Simulation summary

| Formula | Symmetry | System | Theory | Remark | Result |
|---|---|---|---|---|---|
| m-HfO2 | - | Ca–Sn defect pair (CaHf–SnHf), charge -2, atom: Ca with 7 O at 2.21 to 2.43 Å, part of the defect | PBEsol ΔSCF on r2SCAN geometries | such values missed their lab check, which had only other elements | core-level Ca 2p binding-energy shift (relative to Ca on Hf's site at charge -2) 0.10 eV |
| ruthenium substituting for silicon at the Σ5 (310)[001] symmetric tilt grain boundary in fluorite CoSi2 | - | one segregated atom for every 0.89 nm² of boundary | r²SCAN | not checked against measurements; the solute relaxes over 1 Å off that site | segregation energy from a substitutional site in bulk CoSi2 (negative if bound) (most stable site) -1.29 eV |
| 3C-SiC (F-43m) with Mn on 3.12% of the C sites (1.5×10²¹ cm⁻³) | - | periodic array of neutral dopants, at the undoped r2SCAN lattice, site symmetry m, no spin-orbit coupling | r²SCAN | not checked against measurements; another form is close in energy, and other methods may prefer it | calculated gap between the doped cell's filled and empty bands (at the sampled k-points) 0.145 eV |
| α-quartz SiO2(0001) with 9.7 geminal silanols per nm² | - | etch step (*O)SiF3 + NH3(g) → *OH + SiF3(NH2)(g) (NH3 breaking the last Si-O back bond; once the site has reacted with 1 HF), 1.44 nm² cell | HSE06-D3(BJ)//r2SCAN+rVV10 with a CCSD(T) cluster correction | r2SCAN+rVV10 missed its lab check on barriers; a higher saddle may lie on the way | reverse barrier (from the adsorbed products) 0.65 eV |
| clean W(110) | - | band of the antisymmetric C-H stretch of CH3 bonded to Si (2 modes per cell) at the reacting site after the step SiMe3(NMe2) → SiMe3* + NMe2*, slab model with a cell area of 1.1 nm² | PBEsol | such values missed their lab check in r2SCAN+rVV10; the product may have lower forms | harmonic wavenumber (intensity-weighted mean) 3026 cm-1 |
| cubic SiC | F-43m | B interstitial at the C-core 90° Shockley partial dislocation, Burgers vector 1/6⟨112⟩, line along ⟨110⟩, glide plane (111), core structure: glide set, with the double-period reconstruction, one defect per 12.3 Å of line | r²SCAN | - | distance from B to its nearest atom (at the core, charge +1) 1.40 Å; Löwdin charge of B (at the core, charge +1) 0.21 e; distance of its best site from the core's centre (charge +1) 1.3 Å; excess Voronoi volume of its best site in the clean core (charge +1) -1.4 % |
| SiH2Cl2* dissociation to SiH2Cl* + Cl* on the (10-12) face of Si-terminated NbSi2 carrying 7.8 CH3O per nm² | - | periodic surface cell of 1.53 square nanometres | optB88-vdW//rev-vdW-DF2 | not checked against measurements; the surface itself rearranges; an adsorbed state may be short-lived; it may split as it lands; the layer rearranges into a higher form than its reference, and a lower one may exist | reaction energy (each species adsorbed separately) 0.51 eV |
| the reaction AlH3(N(CH3)3)* → AlH3* + N(CH3)3* on Al/Ir-terminated IrAl(110) precovered with 3.9 Al per nm² | - | 1.02 nm² cell | harmonic transition-state theory on r2SCAN+rVV10//rev-vdW-DF2 | the same calculation in rev-vdW-DF2 missed its lab check on clean surfaces' barriers; the surface itself rearranges; the barrier may be far too high, as the path may not begin at the reactant's lowest pose; only an estimate, as no saddle converged; may be too fast, as any rise to the separated fragments isn't counted | log10 of the forward rate constant in s⁻¹ (200 °C) 5.3; log10 of the forward rate constant in s⁻¹ (300 °C) 7.0; log10 of the forward rate constant in s⁻¹ (400 °C) 8.1 |
| amorphous InZnO_x (In/Zn = 1/5) | - | O atom (bonded to 4 Zn; 3.22 Å from the defect) at an O vacancy holding one H (charge +1; as H on metal; the missing O was bonded to 4 Zn; nearest metals Zn at 1.9 Å, Zn at 2.0 Å, Zn at 2.1 Å, Zn at 2.1 Å and Zn at 3.5 Å) | LAK on r2SCAN geometries | such values missed their lab check; a learned potential made the glass | quadrupole coupling C_Q of ¹⁷O 1.24 MHz |
| cubic Au | Fm-3m | Os dissolved | r²SCAN | this method missed its lab check on differences between solutes; this route is in doubt | equilibrium activation energy of diffusion by vacancies, from its most stable site 1.74 eV |
| H2O/HfN(100) with mixed Hf/N termination | - | - | detailed balance with unit sticking on rev-vdW-DF2 | this method missed its lab check on binding energies | log10 of the desorption rate constant in s⁻¹ (200 °C) 7.3; log10 of the desorption rate constant in s⁻¹ (300 °C) 8.6; log10 of the desorption rate constant in s⁻¹ (400 °C) 9.4 |
| Mo(110)-(2×1)-O surface, 0.5 ML O in threefold hollows | - | band of the umbrella of CH3 bonded to Si (3 modes per cell) at the reacting site after the step SiMe3(NMe2) → SiMe3* + NMe2*, slab model with a cell area of 1.1 nm² | r2SCAN+rVV10 | not checked against measurements; the product may have lower forms | infrared intensity (per cell, field normal to the surface) 13 km/mol |
| amorphous In-Ga-Zn-O (In:Ga:Zn = 2:3:1) | - | Ga atom (bonded to 5 O; 3.66 Å from the defect) at interstitial H (charge -1; as H on metal; nearest metals Ga at 1.5 Å, Ga at 2.4 Å, Ga at 2.8 Å, Ga at 3.1 Å and Ga at 3.3 Å) | LAK on r2SCAN geometries | such values missed their lab check; a learned potential made the glass; usually not the lowest form at this charge; includes a lasting rearrangement of the glass | quadrupole coupling C_Q of ⁷¹Ga 13.4 MHz |
| ordered Hf0.5Zr0.5O2 | Pc | F–N defect pair (FO–NO), polar orthorhombic phase, Hf and Zr in alternate (001) planes, charge -1, spin 1/2, on the O site with 1 Hf and 2 Zr at a mean 2.11 Å and the O site with 2 Hf and 2 Zr at a mean 2.19 Å, about C1 symmetry, nucleus: N with 2 Zr at 2.09 to 2.21 Å and 2 Hf at 2.11 to 2.17 Å, part of the defect, 4.65 Å from the atom with the most spin | HSE06 | - | principal ¹⁴N hyperfine value (smallest in size) 0.03 MHz; principal ¹⁴N hyperfine value (middle in size) -0.06 MHz; principal ¹⁴N hyperfine value (largest in size) -0.07 MHz; core-polarization part of the isotropic ¹⁴N hyperfine coupling 0.01 MHz |
| fluorinated w-ZnO(10-10) (11.9 F/nm²) | - | ligand transfer F* + Al(CH3)3 → CH3* + AlF(CH3)2, which hands CH3 to a top Zn atom (originally bonded to 4 F and 1 O; already with 1 CH3 in place of as many F; already 4.5 Å from its original site), in-plane supercell area: 1.34 nm2 | r2SCAN+rVV10 | this method missed its lab check on barriers; a higher saddle may lie on the way; a lower path may exist; a more strongly bound state lies off this path; the barrier may be largely the molecule's release from another site; the surface is metastable, as it has a lower form | overall barrier (largest rise from any state to a later one, desorption included) 1.52 eV |
| CH3CH(CH3)OH* → CH3CH(CH3)O* + H* on Ru(0001) precovered with 9.8 CO/nm² | - | periodic surface cell of 1.02 square nanometres | RPBE//rev-vdW-DF2 | the barrier may be too high, as the path starts above the reactants' lowest state; any barrier to entering the layer is left out | energy of the transition state relative to the gas-phase reactant 1.80 eV |
| V_N near the SiO2/GaN(1-100) interface | - | in GaN, 1.7 Å from interface 1, bonded to 4 Ga atoms | TASK | one site in one model; one charge is only metastable; includes a wider rearrangement of the stack; the same calculation in HSE06 missed its lab check | transition level above valence band of GaN (-1/-2) 3.73 eV |
| first transition state in the aqueous cleavage of the Si-O bond of Si(CH3)(OH)2-OSi(OH)3 (a cluster model of a low-k organosilicate) by F⁻ with NH4⁺ | - | 3 further explicit waters, etchant at 1 mol/L, its parts already together, associative path; at this point: Si-F forms | B3LYP-D4/C-PCM | - | Si-O distance (bond to the leaving group) 1.674 Å; magnitude of the imaginary frequency 146 cm-1; Si-F distance (forming bond) 2.181 Å; angle between the forming bond and the bond to the leaving group 172 degrees |
| the gas-phase silylation Ni(CH2CHCH2)Cp + Si2Cl6 → Ni(SiCl3)Cp + SiCl3CH2CHCH2 | - | - | r2SCAN-D4//ωB97X-D3(BJ) | not checked against measurements; a ground state's spin is unsure | reaction enthalpy at 298 K 53.3 kJ/mol |
| Zn2SnO4 (P4122) with Mo on 3.12% of the Zn sites (7.7×10²⁰ cm⁻³) | - | periodic array of neutral dopants, site beside 6 O, at the undoped r2SCAN lattice, no spin-orbit coupling | TASK on r2SCAN geometries | not checked against measurements; one dopant per cell can't show mixed charge states | number of free electrons per dopant 1 |
| As vacancy near the interface of Al0.25Ga0.75As strained in-plane to the GaAs(001) lattice | - | in the Al0.25Ga0.75As, 7.8 Å away from interface 2, site bonded to 1 aluminum and 3 gallium atoms | HSE06 | one site in one model; not converged with the cell's size; this method missed its lab check | effective correlation energy U (charge -1) 0.53 eV; effective correlation energy U (charge -2) -0.07 eV |
| gas-phase reaction between Ta(CH3)3Cl2 and CH3 yielding Ta(CH3)3Cl and CH3Cl by abstraction | - | - | ωB97X-D3(BJ) | - | reaction entropy at 298 K and 1 bar 35.9 J/(mol K); zero-point contribution to the reaction enthalpy 10.6 kJ/mol |
| H transfer from adsorbed CH3C to the Ni/Si-terminated NiSi(010) surface (unit cell with b < a < c) to give CH2C* and H* | - | - | rev-vdW-DF2 | - | C-H distance in the transition state (breaking bond) 1.54 Å; magnitude of the transition state's imaginary frequency (rigid slab) 860 cm-1; net Bader charge on the adsorbate in the transition state -1.46 e; zero-point correction to the forward barrier -0.14 eV |
| amorphous In-Ga-Zn oxide (In:Ga:Zn = 2:1:3) | - | O atom (bonded to 3 Zn; to 1 In and 3 Zn without the defect; 1.49 Å from the defect) at interstitial H (charge +1; as a hydroxyl; nearest metals In at 2.4 Å, Zn at 2.4 Å, Zn at 2.5 Å, Zn at 2.6 Å and Zn at 2.7 Å) | r²SCAN | such values missed their lab check; a learned potential made the glass | quadrupole coupling C_Q of ¹⁷O -3.14 MHz; field-gradient asymmetry η 0.81 |
| a 6-atom Mn cluster on Si(111), with one CH3 on each top Si atom | - | lowest form found, unreacted with the surface | PBEsol | the same calculation in r2SCAN+rVV10 missed its lab check; may include a change of the surface itself; rests on an intact structure that is metastable against reacting with the surface; a cluster changed between flat and heaped in this method; its magnetic state differs between methods; the flat form isn't level | binding energy per atom against free atoms (positive if bound) 1.94 eV; energy to split into adsorbed clusters of 3 and 3 atoms 5.93 eV |
| LaCl3(10-10) surface | - | reaction La* + Cl* + Hacnac(g) → La(acnac)* + HCl(g) (acnac = 4-iminopent-2-en-2-olate) at a top La atom (originally bonded to 8 Cl), in-plane supercell area: 1.96 nm2 | HSE06-D3(BJ)//r2SCAN+rVV10 | not checked against measurements | reaction energy of the ligand's uptake 0.03 eV |
| cubic Y2O3 | - | Hf–vacancy defect pair (HfY–VO), energetically preferred configuration in each charge state | HSE06 | not checked against measurements | relaxation volume (charge 0) -4.6 Å³ |
| CH2NH_ad → CH2N_ad + H_ad on the (010) facet of ScSi terminated by both Sc and Si (axis lengths c < a < b) | - | - | harmonic transition-state theory on r2SCAN+rVV10//rev-vdW-DF2 | the same calculation in rev-vdW-DF2 missed its lab check on barriers | log10 of the forward rate constant in s⁻¹ (200 °C) 2.0; log10 of the forward rate constant in s⁻¹ (300 °C) 3.9; log10 of the forward rate constant in s⁻¹ (400 °C) 5.3; log10 of the backward rate constant in s⁻¹ (300 °C, per site at unit coverages) 1.4; log10 of the reaction probability per collision from the gas (300 °C) 0.0 |
| molybdenite (MoS2) | P6_3/mmc | O–O defect pair (OS–OS), 2H polytype, at the measured lattice, charge 0, D3h symmetry, local vibrational mode: the highest of 4, shared by the defect's O and O | r²SCAN | - | harmonic wavenumber 663 cm-1; harmonic wavenumber (¹⁸O in place of ¹⁶O at both of the defect's O) 626 cm-1 |
| single N atom adsorbed on monolayer WS2 | - | - | rev-vdW-DF2 | not checked against measurements; the adatom is metastable, as it's lower once it enters or rearranges the surface | adsorption energy from the free atom (negative if bound) -1.502 eV |
| reaction Br2 + GeH2(GeH3)2 → GeH3Br + GeH2Br(GeH3) in aqueous solution | - | 1 molar in pure water, molecules treated as undissociated, explicit solvent omitted | LC-ωPBE-D3(BJ)/SMD//B3LYP-D4 | checked against only a few measurements | Gibbs energy of reaction at 25 °C -240.6 kJ/mol |
| aqueous conversion of [Ce(C6H4O2)2(C6H5O2)(OH)]³⁻ (roughly octahedral, doublet, ligand bound by 5 phenolic O, protonated at phenolic O) to [Ce(C6H4O2)3]³⁻ (octahedral, doublet, ligand bound by 6 phenolic O) | - | balanced by liquid water; ligand, in any protonation state: catecholate | PBE0-D3(BJ)/SMD//B3LYP-D4 with no outer waters | not checked against measurements | standard Gibbs energy change at 25 °C -15.0 kJ/mol |